DFT results

YGaAl2N4 (No. 12), uniaxial [100] strain of +1% by r²SCAN -> a 10.29 Å, b lattice parameter 3.059 Å, lattice parameter c 5.303 Å, mass per unit volume 5.426 g/cc, average nearest-neighbor distance ⟨dNN⟩ 2.052 Å, minimum first-shell distance around Al 1.970 Å
MgCd2PAs (No. 156) by PBEsol -> a 4.216 Å, lattice parameter c 6.804 Å, mass per unit volume 5.629 g/cc, average nearest-neighbor distance ⟨dNN⟩ 2.687 Å
Na2Zn2O3 (No. 14), (100) in-plane biaxial strain of -2.4% by r²SCAN -> a 5.828 Å, b lattice parameter 5.735 Å, lattice parameter c 5.781 Å, mass per unit volume 4.304 g/cc, average nearest-neighbor distance ⟨dNN⟩ 2.027 Å, minimum first-shell distance around Zn 1.930 Å
Nb2WCrN2 (No. 99) by PBE -> a 3.063 Å, lattice parameter c 7.609 Å, mass per unit volume 10.46 g/cc, average nearest-neighbor distance ⟨dNN⟩ 2.121 Å